Computed values

compound, space group, method, compression modulus [GPa]
VScGe4, "F222, orthorhombic", SevenNet-0 (machine-learned potential), 105
Al2BiLuO6, "R3, rhombohedral", GGA-PBE, 144